Task: estimate the PBEsol result for BaPbSi2O6 (space group Amm2).
Answer: calculated lowest direct band-gap energy E_dir 3.344 eV

Task: estimate the PBE+U result for GdW2BSi (space group Cmcm).
Answer: net spin moment 0.00 μB/atom

Task: estimate the PBEsol+SOC result for a 2D sheet of HgSiCSe (under an in-plane biaxial strain of +1.5%) (remark: doubtful).
Answer: electron work function 4.37 eV

Q: What does PBEsol give for Ga2AlPAs2 (space group P3m1) (remark: without LO-TO splitting)?
A: The ω_max(Γ) is 411 cm⁻¹.